Simulation summary

MACE-MPA-0 (machine-learned potential) run on Ti2NbCo6Pt3 (Pm), Fe incorporated on the Pt sublattice (Fe_Pt) (next to 8 Co, 2 Nb and 2 Ti), 1 in every 6 substituted finished: substitution energy = 1.1 eV
HISS run on Ti3VAl2C2 (P-3m1), P incorporated on the C sublattice (P_C) (site 3 of 3), dopant: P, 25% finished: density of states within about 0.4 eV of the Fermi level = 0.321 states/eV per atom